{"compound": "H₆Li₂O₃S", "space_group": "Amm2, No. 38", "method": "r2SCAN+D3(BJ)", "CBM effective mass [m_0]": 0.45}